First-principles data

1. 2H-MoS$_2$, S 2p3/2 level: hybrid DFT (HSE06) electron binding energy with the valence band edge E$_v$ taken as zero 161.39 eV
2. tetragonal calcium vanadium oxide (CaV$_4$O$_9$) [P4/n, tetragonal], Ca 2p level, reference: calcium, in space group 225: DFT (r2SCAN) electron binding energy with the valence band edge E$_v$ taken as zero 346.06 eV, XPS chemical shift -0.14 eV, initial-state contribution to the binding energy shift -2.81 eV, core-hole screening contribution to the binding energy shift 2.67 eV
3. alpha-SnS [Pnma], Sn 3d core level, reference: white tin, in space group 141: DFT (r2SCAN) electron binding energy with the valence band edge E$_v$ taken as zero 485.58 eV, XPS chemical shift 0.68 eV, initial-state contribution to the binding energy shift -0.19 eV, core-hole screening contribution to the binding energy shift 0.87 eV
4. orthorhombic Ag$_2$GeO$_3$ [P2$_1$2$_1$2$_1$, orthorhombic], Ag 3d level, reference: silver, in space group 225: DFT (r2SCAN) electron binding energy with the valence band edge E$_v$ taken as zero 367.08 eV, XPS chemical shift -1.22 eV, initial-state contribution to the binding energy shift -2.35 eV, core-hole screening contribution to the binding energy shift 1.13 eV
5. monoclinic calcium chromium niobium oxide (Ca$_2$CrNbO$_6$) [P2$_1$/c, monoclinic], Ca 2p level, reference: calcium, in space group 225: DFT (r2SCAN) electron binding energy with the valence band edge E$_v$ taken as zero 345.23 eV, XPS chemical shift -0.97 eV, initial-state contribution to the binding energy shift -3.27 eV, core-hole screening contribution to the binding energy shift 2.30 eV
6. BaCu2O2 [I41/amd], Ba 3d5/2 core level: hybrid DFT (HSE06) electron binding energy with the valence band edge E$_v$ taken as zero 774.75 eV
7. Sc2SeS2 [Immm], S 2p core level, reference: 2H-TaS2, in space group 194: DFT (r2SCAN) electron binding energy with the valence band edge E$_v$ taken as zero 160.38 eV, XPS chemical shift -0.43 eV, initial-state contribution to the binding energy shift -1.01 eV, core-hole screening contribution to the binding energy shift 0.58 eV
8. scheelite-type CaMoO4 [I41/a], Mo 3d core level, reference: molybdenum, in space group 229: DFT (r2SCAN) electron binding energy with the valence band edge E$_v$ taken as zero 229.80 eV, XPS chemical shift 1.90 eV, initial-state contribution to the binding energy shift -0.12 eV, core-hole screening contribution to the binding energy shift 2.01 eV